DFT (PBEsol) gives a single Ga adatom on the Pd(100) surface a ΔE for adatom–surface atom exchange of 0.289 eV. r²SCAN+rVV10 predicts that a lone Ta atom adsorbed on Cu(100) with both in-plane lattice constants expanded by 3% (remark: the adatom is metastable, as it's lower once it enters or rearranges the surface; functionals disagree on its spin) has a ΔE for adatom–surface atom exchange of -1.483 eV. DFT (PBEsol) predicts that a single Ni adatom on the Mo(100) surface has a ΔE for adatom–surface atom exchange of 0.034 eV. r²SCAN+rVV10 gives an isolated Co adatom on Ta(110) whose top layer contains Cu at a fraction of 1/4 (remark: the adatom is metastable, as it's lower once it enters or rearranges the surface; functionals disagree on its spin; the added element's arrangement is assumed) a ΔE for adatom–surface atom exchange of -0.561 eV. DFT (PBEsol) gives a single Os adatom on the Rh(110) surface (remark: functionals disagree on its spin) a ΔE for adatom–surface atom exchange of -0.803 eV. r²SCAN+rVV10 predicts that a single Mn adatom on the Au(100) surface has a ΔE for adatom–surface atom exchange of -0.265 eV.